r²SCAN gives LaFePdSi2 (space group I-4m2) a V_zz at the Pd nucleus of 1.04 ×10²¹ V/m², an EFG asymmetry (Pd) of 0.41, an absolute value of eQV_zz/h at the palladium nucleus of 16.7 MHz, a max. NQR freq. (Pd) of 4.84 MHz, a V_zz at the Si nucleus of 2.37 ×10²¹ V/m² and an EFG asymmetry (Si) of 0.58. r²SCAN gives ZrTaNb14 (space group Cmmm) a mean atoms-in-molecules (AIM) charge on Zr of 0.86 e, a mean atoms-in-molecules (AIM) charge on Ta of -0.29 e and a mean atoms-in-molecules (AIM) charge on Nb of -0.04 e. r²SCAN predicts that VW4Cr5 (space group P4/mmm) has a reflectivity at 450 nm of 57 %, a reflectivity at 550 nm of 59 %, a reflectivity at 633 nm of 60 % and a reflectivity at 650 nm of 61 %. r2SCAN+rVV10 shifted to the HSE06 gap predicts that Rb3K2TlCl6 (space group C2/m) has a long-wavelength refractive index of 1.64, a clamped-ion dielectric permittivity ε(∞) of 2.68, an index of refraction n for 589 nm light of 1.66, a static electronic birefringence of 0.004, a birefringence Δn at 589 nm of 0.004 and an Abbe coefficient of 35. r²SCAN gives Al2Se3 (space group Pnma) an E_above_hull of 0.0 meV per atom, a cohesive energy E_c of 3.96 eV per atom and a density of 3.99 g/cc. As measured, Al2Se3 (defect wurtzite, P63mc) has a density of 3.91 g/cm³. As measured, Al2Se3 (phase not stated) has a cohesive energy of 3.93 eV per atom (heats of formation). r²SCAN gives Y2Sc4Ni3C3 (space group C2/c) a mean atoms-in-molecules (AIM) charge on Y of 1.74 e, a mean atoms-in-molecules (AIM) charge on Sc of 1.60 e, a mean atoms-in-molecules (AIM) charge on Ni of -1.13 e and a mean atoms-in-molecules (AIM) charge on C of -2.17 e. r²SCAN predicts that SrCu(CO3)2 (space group P-1) has a hole eff. mass (a direction) of 1.5 m_0, an effective hole mass 3° away from the [1−1−1] direction of 6.6 m_0 and an effective hole mass 15° away from the [01−1] direction of 36 m_0. r²SCAN predicts that Cu9Se8 (space group P1) has a mean Bader atomic volume of copper of 14.0 Å^3 and a mean Bader atomic volume of selenium of 25.8 Å^3. r²SCAN predicts that Rh4Ir4Pt (space group I4/mmm) has a mean Bader atomic volume of rhodium of 13.2 Å^3, a mean Bader atomic volume of iridium of 14.8 Å^3 and a mean Bader atomic volume of platinum of 14.9 Å^3. r2SCAN+rVV10 predicts that VTe5 (space group Cmcm) has a C44 of 0.4 GPa, a C55 of 32.4 GPa and a C66 of 6.9 GPa. r²SCAN gives Sc2HfP (space group Cmcm) a lightness (L*) of 76, a CIE a* of -3, a colour coordinate b* of 9 and a chroma C* of 9. r2SCAN+rVV10 gives TlInGa2Br8 (space group I-4m2) a gallium 4s occupation number per atom of 0.9, a Ga 4s-band center vs. VBM (occupied states) of -7.76 eV, a gallium 4p occupation number per atom of 1.6, a bromine 4p occupation number per atom of 5.3 and a Br 4p-band center vs. VBM (occupied states) of -2.03 eV. r2SCAN shifted to the HSE06 gap + SOC gives Zr2Pd2GaBi (space group I-42d) a long-wavelength refractive index of 4.48, a clamped-ion dielectric permittivity ε(∞) of 20.1, an index of refraction n for 589 nm light of 5.21, a static electronic birefringence of 0.019, a birefringence Δn at 589 nm of 0.433 and an energy at which direct absorption first reaches 1 per micrometre of 1.00 eV. r2SCAN+rVV10 predicts that Bi8Se3 (space group R-3m) has a reflectivity at 450 nm of 66 %, a reflectivity at 550 nm of 61 %, a reflectivity at 633 nm of 58 % and a reflectivity at 650 nm of 57 %. r²SCAN predicts that Ca2TaPt3Si4 (space group P-4m2) has a plasma frequency of 3.50 eV, an rms Fermi velocity ⟨v_F²⟩^(1/2) of 4.53 ×10⁵ m/s, a product of electrical resistivity ρ and carrier mean free path λ of 21.0 ×10⁻¹⁶ Ω m², a lowest free-carrier plasma energy of 1.30 eV, a maximum plasma frequency of 4.19 eV and a ρλ product along the best axis of 15.1 ×10⁻¹⁶ Ω m². r²SCAN gives Ag6AuSn (space group P-6m2) a C11 of 143 GPa, a C12 of 88.1 GPa, a C13 of 73.2 GPa, a C33 of 156 GPa and a C44 of 24.1 GPa.